Simulation summary

optB88-vdW//rev-vdW-DF2 predicts that the reaction MoF5* + Al* → MoF4* + AlF* on Mo(110) (remark: this method puts whole depositions too far uphill) has a reaction energy with each species adsorbed separately of -1.30 eV.
HISS gives self-trapped holes (a peroxide at charge +2) in amorphous InGaZnO4 of low density (4.75 g/cm³) (on atoms within a few Å of an O site at the top of the valence band, originally bonded to Zn at 1.92 Å, Zn at 1.94 Å, In at 2.12 Å) (remark: a learned potential made the glass; not checked against measurements, and a related check on crystals missed; one site in one model; includes a lasting rearrangement of the glass) a (2+/0) charge transition level below the CBM of 2.11 eV and a (2+/0) charge transition level above the VBM of 1.29 eV.
HSE06-D3(BJ)//r2SCAN+rVV10 predicts that the reaction HCOOH → O2CH* + H* (by O-H scission, opening one of the surface's Si-O bonds) on a-SiO<sub>2</sub> slab with 4.1 surface OH per nm² (1.45 nm² cell) (remark: not checked against measurements; one patch of a glass that a learned potential made; the slab has a lower form) has an annealed-surface reaction energy, separated reactants to adsorbed products of -1.05 eV.
r2SCAN on HSE06 geometries gives interstitial Ti in diamond cubic Si [Fd-3m] (charge +1, spin 3/2, about Td symmetry, nucleus: Si with 4 Si at 2.35 to 2.36 Å, 5.95 Å from the atom with the most spin, mean of 12 alike) (remark: the isotropic part lacks core polarization) an isotropic hyperfine constant a(²⁹Si) of -2.94 MHz and an A<sub>dip</sub>(²⁹Si) (A∥ = A<sub>iso</sub> + 2A_dip) of -0.22 MHz.
r2SCAN+rVV10 gives an N atom (bonded to 2 C, and to Hf of the surface) of intact adsorbed pyridine on bare monoclinic HfO2(001) (coverage 0.95 per nm²) (remark: the surface is metastable, as it has a lower form; a bond of the surface opens) a N-C bond length (min) of 1.34 angstrom, a distance from N to its farthest bonded C neighbor of 1.35 angstrom, an interatomic distance of the N-Hf bond (adsorbate to substrate) of 2.28 angstrom and a Δz above the uppermost heavy atom of the adsorbate-free surface of 1.1 angstrom.
optB88-vdW//rev-vdW-DF2 gives dissociation of adsorbed cyclo[CH<sub>2</sub>CH<sub>2</sub>CH<sub>2</sub>CHCH] into cyclo[CH<sub>2</sub>CH<sub>2</sub>CHCHCH]* and H* on Al/Ir-terminated IrAl(110) (remark: the same calculation in rev-vdW-DF2 missed its lab check) an activation barrier relative to the adsorbed reactant of 0.92 eV and an energy of the activated complex relative to the reactant in the gas phase of -0.40 eV.
RPBE//rev-vdW-DF2 gives PO* + * → O* + P* on Ru(10-15), with * a surface site an activation barrier relative to the adsorbed reactant of 0.61 eV.
HSE predicts that Fe on Al's site in wurtzite AlN [P63mc] (charge -1, 4 unpaired electrons) has a shortest Fe–N distance around Fe (×3) of 2.02 angstrom, a Fe–N bond-stretching force constant (3 nearest N neighbours) of 6.6 eV/Å², an interatomic distance r(Fe–N) to the 4th closest N atom of 2.05 angstrom and a spring constant along the line from iron to the 4th closest nitrogen atom of 5.4 eV/Å².
HSE06+rVV10 on r2SCAN+rVV10 geometries gives isolated In atom on substrate-free 1H-WSe<sub>2</sub> single layer with two side-by-side through-thickness Se divacancies (remark: the same calculation in r2SCAN+rVV10 missed its lab check; the highest hop lies on one face, not in the crossing) a transition-state energy relative to the isolated atom, for passage through the sheet of -1.76 eV and a transition-state energy for passing through the sheet, relative to an adatom on the pristine sheet of -0.89 eV.
transition-state theory on optB88-vdW//r2SCAN+rVV10 predicts that the reaction N-H* + HfCpCl3 → N-HfCl3* + CpH (HfCpCl3 = trichloro(cyclopentadienyl)hafnium) on amorphous Si3N4 with 4.3 NH2 and 4.3 NH per nm² (1.16 nm² cell, gas at 10 Pa) (remark: r2SCAN+rVV10 missed its lab check on sticking probabilities; its edge-sharing tetrahedra may be unusually reactive; one patch of a glass that a learned potential made; the slab has a lower form; with estimated vibrations) has a log10 of the forward rate constant from the adsorbed state (s⁻¹) at 250 °C of -2.2.
r2SCAN with spin–orbit coupling + Boltzmann transport with a constant relaxation time predicts that LaOs2Si2 [I4/mmm] (r2SCAN structure) (remark: the same calculation in r2SCAN missed its lab check on Hall coefficients for a constant mean free path; so anisotropic that a polycrystal's value can lie far from the mean) has an ordinary Hall coefficient R<sub>0</sub> at 295 K in a weak field parallel to a (negative for electron-like carriers) of 3.90 ×10⁻¹⁰ m³/C, a 295 K low-field ordinary Hall coefficient (B along c, electrons negative, holes positive) of 4.68 ×10⁻¹⁰ m³/C and an ordinary R<sub>H</sub> at 295 K (low-field limit, directional average, negative if electron-like) of 4.16 ×10⁻¹⁰ m³/C.
harmonic transition-state theory on RPBE//rev-vdW-DF2 predicts that the dissociation of adsorbed CH<sub>3</sub>CHCH<sub>2</sub> into adsorbed CH<sub>3</sub>CCH<sub>2</sub> and H on Cu(111) has a log10 k<sub>b</sub> (s⁻¹ per site, unit coverages) at 300 °C of 9.6 and a log₁₀ of the surface reaction probability per collision from the gas phase at 300 °C of -18.2.
r²SCAN predicts that the Al-O pair (Al on Ir's site and O off-centre on a vacant Ir site) in Ir [Fm-3m, cubic] (108-site supercell) (remark: this method missed its lab check on indium's pairs in Cu and Ag; may include binding to the vacancy beside O) has a binding energy E<sub>b</sub> in the most energetically favorable arrangement identified (positive values indicate attraction) of 0.940 eV.
r²SCAN predicts that an O atom (bonded to 2 In and 1 Ga; 3.70 Å from the defect) at interstitial H (charge +1; as a hydroxyl; nearest metals In at 2.6 Å, In at 2.7 Å, In at 2.8 Å, Ga at 2.9 Å and In at 3.5 Å) in a-In-Ga-O (cation ratio In:Ga = 3:1) (remark: not checked against measurements; a learned potential made the glass; without the cell's charged background, about 0.2 eV higher per unit of positive charge; with the core hole its sign may differ) has an initial-state O 1s core-level shift (CLS) from the mean O binding energy in the defect-free film of 0.19 eV and an O 1s binding energy shift without final-state effects, relative to the same atom in the absence of the defect of 0.03 eV.
r2SCAN+rVV10 predicts that the reaction Sc* + 3 F* + 3 H(Me2amd)(g) → Sc vacancy + Sc(Me2amd)3(g) + 3 HF(g) (Me2amd = N,N'-dimethylacetamidinate) at a top Sc atom (originally bonded to 5 F) on ScF<sub>3</sub>(100) (5-fold-coordinated site) (1.62 nm² cell) (remark: this method missed its lab check on which materials etch; the vacancy's form may be peculiar to r2SCAN+rVV10) has a net reaction energy per atom removed of 6.49 eV.
r2SCAN+rVV10 gives the surface formed by adsorbing HCl on bare MgO(100) at an areal density of 11.4 nm⁻² (1.41 nm² cell) (remark: a rebuilt layer, which a real surface needn't reach) a valence band maximum of the slab's upper half relative to vacuum of -8.47 eV and a lowest empty level of the top half of the slab, measured from vacuum of -2.98 eV.
r²SCAN gives Mn migration by the vacancy mechanism in ZrN [Fm-3m] (on N's site, paired with a vacancy of N) a Bader atomic charge of manganese in the transition-state configuration of -1.28 e, a μ(Mn) at the transition state of 0.0 μB, a transition-state relaxation volume of 17.5 Å³, a d<sub>min</sub>(Mn-N) at the TS of 1.91 angstrom and a d<sub>min</sub>(Mn-Zr) at the TS of 2.32 angstrom.
transition-state theory on r2SCAN+rVV10 (no better than guessing on published processes) predicts that the initial uptake of bis(cyclopentadienyl)ruthenium after the inhibitor aniline (100 Pa; a layer with a one-molecule gap in each cell wherever it stays) on bare TiN(100) versus amorphous SiO2 with 4.1 OH per nm² (precursor at 10 Pa) (remark: this method missed its lab check on sticking probabilities; first steps on ideal surfaces, not a film's selectivity; one patch of a glass that a learned potential made; the limits are for a further step that takes 1 s or no time; the slab has a lower form; this approach missed its lab check on selectivity; uptake on TiN(100) is rough) has a lower limit of the base-10 logarithm of the rate of uptake on TiN(100) relative to that on SiO<sub>2</sub> at 150 °C of 16.4 and an upper limit of log10 of the uptake rate on TiN(100) over that on SiO<sub>2</sub> at 150 °C of 18.2.
transition-state theory on r2SCAN-D4//PBE0-D3(BJ) predicts that the gas-phase reaction Zn(nBu)Cl → ZnHCl + C4H8 (C4H8: 1-butene) (remark: not checked against measurements) has a lg(k∞/s⁻¹) at T = 200 °C of -8.3, a lg(k∞/s⁻¹) at T = 300 °C of -4.6 and a lg(k∞/s⁻¹) at T = 400 °C of -1.9.
PBEsol on r2SCAN geometries predicts that slip by 1/3[2-1-10] on (0001) in SiC [P6<sub>3</sub>mc, hexagonal] (in the shuffle set) (remark: not checked against measurements) has an unstable stacking energy, atoms relaxed only perpendicular to the fault plane of 3851 mJ/m².